orthorhombic Sr2MgSb2 [Cmc21, no. 36] / SevenNet-0 (machine-learned potential) / heat of formation: -0.92 eV/atom
trigonal Zr4Sn2CN [P-3m1, no. 164] / hybrid DFT (HSE06) / density of states N(E) averaged over approximately EF ± 0.4 eV: 0.331 states/eV per atom
hexagonal HfZr2TiN4 [P-6m2, no. 187], (11-20) surface plane, 6.2 Å thick / r²SCAN+SOC (remark: doubtful: it includes the strain energy of another functional's geometry) / specific surface energy: 2.48 J/m²
BeCdO2 [I-42d], N substituting for O, 12.5% N / HLE17 / calculated largest eigenvalue gap in the neighborhood of the Fermi level: 1.349 eV / calculated gap between the highest occupied and lowest unoccupied levels: 1.349 eV
KTlCdSnTe4 [I222], (010) surface, 12.6 Å film / MACE-MPA-0 (machine-learned potential) / specific surface energy: 0.09 J/m²
tetragonal Ba7BiSb2O2 [I4/mmm, no. 139], neutral point defect V(O), 24-site supercell / DFT (PBEsol) / density of states N(E) averaged over approximately EF ± 0.4 eV: 0.700 states/eV per atom
VPt14Zn [P4/mmm], Au substituting for Pt (site 1 of 5), 1 in 28 / DFT (r2SCAN) / cell length a: 5.523 Å / c: 7.885 Å / average bond length at the dopant site (12 nearest neighbors): 2.819 Å / change in cell volume per atom: 0.380 %
monoclinic TaPtSi [P21/m, no. 11] / SOGGA / density of states N(E) averaged over approximately EF ± 0.4 eV: 0.306 states/eV per atom